First-principles data

crystal & symmetry & case & expt. & theory & remark & result \\
\hline
half-Heusler HfPtGe & F-43m & +3.6% uniaxial strain along [001], other dimensions held & - & PBEsol & - & frequency of the lowest Γ-point optical mode (negative values denote imaginary frequencies) 154.3 cm-1 \\
ZnSnBi$_2$ & I$\bar{4}$2d & +1.5% [001] uniaxial strain, lateral dimensions fixed & - & r2SCAN & - & average nearest-neighbour interatomic distance 2.792 Å; shortest Zn–neighbor distance in the first coordination shell 2.741 Å; maximum distance from Zn to its first-shell neighbors 2.741 Å \\
TiRuCoP$_2$ & I$\bar{4}$m2 & - & - & PBEsol & - & heat of formation -0.77 eV/atom \\
TaPd2 & Cmcm & +1.6% biaxial strain in the (001) plane, other dimensions held & - & PBEsol & without LO-TO splitting & top zone-centre optical mode 203 cm-1 \\
B$_2$Ga$_2$Al$_3$As$_7$ & R3m & - & - & r2SCAN & - & heat of formation -0.25 eV/atom \\
PtGaGe & F-43m & - & - & r2SCAN & - & calculated energy gap 0.00 eV \\
Au$_3$SF$_2$ & Immm & +1.6% [100] uniaxial strain & - & r²SCAN+D3(BJ) & without LO-TO splitting & top zone-centre optical mode 350 cm-1 \\
K$_2$La$_2$SSe$_3$ & P3m1 & - & - & r2SCAN & - & frequency of the lowest Γ-point optical mode (negative values denote imaginary frequencies) 32.03 cm-1; relative permittivity ε$_r$ (electronic contribution, averaged over directions) 4.687; directionally averaged long-wavelength refractive index 2.165; extraordinary minus ordinary refractive index -0.278 \\
NiAl4Si & P4/mmm & on the lattice of PtAl4Si & - & r2SCAN & - & frequency of the lowest Γ-point optical mode (negative values denote imaginary frequencies) 150.9 cm-1 \\
HfSnS$_4$ & P$\bar{3}$m1 & +1.5% (0001) biaxial strain, out-of-plane dimension fixed & - & r²SCAN+D3(BJ) & - & calculated lowest direct bandgap 2.110 eV \\
In$_5$AlAs$_2$Sb$_4$ & P3m1 & - & - & r2SCAN & without LO-TO splitting & top zone-centre optical mode 314 cm-1 \\
CsZnBiF$_6$ & P312 & - & - & PBEsol & - & C33 25.48 GPa; C44 9.17 GPa; polycrystalline Poisson's ratio ν (Hill average) 0.363; isotropic aggregate V$_P$ 2.822 km/s; polycrystalline transverse sound velocity 1.308 km/s; θ$_D$ from elastic constants 159.6 K \\
Ca4Al6O13 & I-43m & - & - & LDA & - & calculated lowest direct bandgap 3.865 eV \\
Rb$_2$NaKH$_4$ & Cmmm & - & - & r2SCAN & doubtful & hole eff. mass (directional harmonic avg.) 1.143 m₀ \\
LiHg$_2$AlSe$_4$ & I$\bar{4}$ & - & - & r2SCAN & - & calculated energy gap 1.36 eV \\
Ca$_3$Cu$_2$Zn$_2$P$_4$ & P$\bar{3}$m1 & -4.5% [0001] uniaxial strain, lateral dimensions fixed & - & PBEsol & without LO-TO splitting & top zone-centre optical mode 330 cm-1 \\
RhPtCu4 & P4/mmm & - & - & PET-OMAD-S (machine-learned potential) & - & frequency of the lowest Γ-point optical mode (negative values denote imaginary frequencies) 75.85 cm-1 \\
Sc3FeO & Pm-3m & -1.5% biaxial strain in the (111) plane & - & r2SCAN & - & near-Fermi-level density of states (DOS, window half-width ≈ 0.2 eV) 0.904 states/eV per atom; spin polarisation of the electronic states near the Fermi level 38.96 %; largest atomic spin magnetic moment 2.838 Bohr magnetons; energy relative to the unstrained structure 4.976 meV atom⁻¹; mean in-plane stress σ$_∥$ (positive = tensile) -3.436 GPa \\
B2 CoFe & - & - & saturation moment per atom = 2.35 μB (CsCl type (B2), atomically ordered) & PBEsol & - & magnetic moment per atom 2.24 μ_B/atom \\
TiTaP & Pmmn & on the lattice of TiVP & - & rVV10 & - & near-Fermi-level density of states (DOS, window half-width ≈ 0.2 eV) 0.475 states/eV per atom \\
KTe & Pbam & -1.6% (001) biaxial strain & - & r2SCAN & - & maximum distance from Te to its first-shell neighbors 2.854 Å; lattice strain Δd/d$_0$ of the (001) planes 0.728 % \\
MgAs2O6 & P-31m & - & - & PBEsol & - & G$_{VRH}$ 80.67 GPa; VRH Young's modulus 203.1 GPa; C11 346.7 GPa; C12 135.6 GPa; C13 54.91 GPa \\
ScPdAg & Fmm2 & - & - & r²SCAN-L & - & near-Fermi-level density of states (DOS, window half-width ≈ 0.4 eV) 0.542 states/eV per atom \\
RbAgZnS$_2$ & C2/c & - & - & PBEsol & - & average volume per atom 23.1 A^3/atom \\
CaAg$_3$Ga$_2$ & Cmmm & - & - & WC & - & near-Fermi-level density of states (DOS, window half-width ≈ 0.2 eV) 0.349 states/eV per atom \\
Ca2Co4B4ON & Cmmm & -1.2% uniaxial strain along [100] & - & LDA & - & near-Fermi-level density of states (DOS, window half-width ≈ 0.4 eV) 0.532 states/eV per atom \\
SrAuZnSi2 & F222 & - & - & HSE06 & - & calculated energy gap 0.00 eV \\
In$_3$TiAl$_2$Sb$_6$ & Pmm2 & - & - & HISS & - & average volume per atom 32.2 A^3/atom \\
BaGa2Se2Te2 & Cccm & - & - & PBEsol & doubtful & relative permittivity ε$_r$ (electronic contribution, averaged over directions) 7.708; lattice thermal conductivity (κ$_{xx}$ + κ$_{yy}$ + κ$_{zz}$)/3 at 300 K 1.319 W/(m·K); Tr(κ$_L$)/3 at 300 K with zero isotopic mass variance 1.333 W/(m·K); directionally averaged long-wavelength refractive index 2.776 \\
HfSiO4 & I41/amd & - & - & HSE06+BSE & - & binding energy of the lowest Q = 0 exciton 0.999 eV; lowest bright exciton energy 6.183 eV; RI at 589 nm (incl. excitons) 2.025 \\
AlB$_2$P$_2$Sb & P3m1 & - & - & PBEsol & without LO-TO splitting & top zone-centre optical mode 709 cm-1 \\
Ba$_3$Zn$_2$P$_4$ & C2/m & - & - & r2SCAN & - & frequency of the lowest Γ-point optical mode (negative values denote imaginary frequencies) 51.21 cm-1 \\